Ga2P2Se3Te3 in P2/m by rVV10 -> N(E) within ~0.2 eV of EF 0.336 states/eV per atom
RhRuTi6 in I4/mmm, no. 139, on the lattice of Zr6RuRh by r2SCAN -> N(E) within ~0.2 eV of EF 1.469 states/eV per atom, polycrystalline shear modulus in the Voigt-Reuss-Hill approximation 29.02 GPa, isotropic Young's modulus in the Voigt–Reuss–Hill (VRH) scheme 71.50 GPa, C11 93.23 GPa, C12 36.05 GPa, C13 20.07 GPa
AuCuPd6 in P4/mmm, no. 123, +2.4% uniaxial strain along [001] by r²SCAN+SOC -> N(E) within ~0.2 eV of EF 1.012 states/eV per atom
TiNbNi2Zn2 in P-3m1, +0.75% biaxial strain in the (0001) plane by r2SCAN -> N(E) within ~0.2 eV of EF 0.465 states/eV per atom, total energy per atom referenced to zero strain 1.451 meV per atom, mean biaxial stress (tension positive) 2.662 GPa
MnPd4W in P4/mmm, no. 123 by PBEsol+SOC (remark: not the ground state) -> N(E) within ~0.2 eV of EF 0.573 states/eV per atom, largest single-site spin moment (m_max) 3.789 μ_B, max. abs. orbital moment on a single atom 0.017 μ_B
Al5IrTa2 in C2/m, no. 12 by v2-sregTM -> N(E) within ~0.2 eV of EF 0.518 states/eV per atom
Co2Mo3NiSi3 in P3m1, no. 156, +1% uniaxial strain along [1-100] by r2SCAN -> N(E) within ~0.2 eV of EF 0.524 states/eV per atom, total energy per atom referenced to zero strain 0.334 meV per atom, uniaxial normal stress (compression negative) 0.953 GPa
Co2NiPtTi2W2 in Cmmm, no. 65, -0.5% biaxial strain in the (001) plane by mBEEF -> N(E) within ~0.2 eV of EF 0.878 states/eV per atom